Calculated properties

the second transition state in the aqueous oxidation of the Si-H bond of SiH3-H by H2O2 with NH3, 3 further explicit waters, etchant at 1 mol/L, its parts already together, multistep oxidation; at this point: H-O forms, Si-H breaks, O-O breaks and H transfer / ωB97M-V/SMD//B3LYP-D4 / Si-H Wiberg bond order (bond to the leaving group): 0.56 / intrinsic atomic orbital charge on the central Si: 0.77 e / intrinsic atomic orbital charge on the leaving H: -0.20 e
amorphous mixed oxide of indium, gallium and zinc in the atomic proportions 1:1:4, O atom (bonded to 4 Zn; 2.99 Å from the defect) at interstitial H (charge -1; as a hydroxyl; nearest metals Zn at 2.3 Å, Zn at 2.5 Å, Zn at 2.5 Å, Zn at 2.6 Å and Zn at 2.9 Å) / r²SCAN (remark: not checked against measurements; a learned potential made the glass; metals trap two of the electrons, and in HSE06 such forms are almost never as stable as charge +1; includes a lasting rearrangement of the glass; without the cell's charged background, about 0.2 eV higher per unit of positive charge; with the core hole its sign may differ) / initial-state O 1s binding-energy shift (relative to its element's mean in the defect-free film): 0.26 eV / initial-state O 1s binding-energy shift (relative to the same atom without the defect): -0.23 eV
HCl* + O* → OH* + Cl* on Ti5Si3 (0001), mixed Si–Ti terminated surface / rev-vdW-DF2 (remark: this method missed its lab check; the program warned about an electronic state; an adsorbed atom has sunk below the surface) / activation barrier from the separately adsorbed reactants: 0.31 eV
(Pb, Ta) co-doped rutile TiO2 with 1 Pb and 2 Ta on Ti sites in 16 formula units, lowest arrangement found, stress-free, space group P1, the ideal rutile cell's axes a ≤ b / PBEsol on r2SCAN+rVV10 geometries (remark: this method missed its lab check; the rutile cell can't hold a distortion that may lower it) / optical permittivity along a: 7.41 / optical permittivity along b: 7.44 / optical permittivity along c: 8.51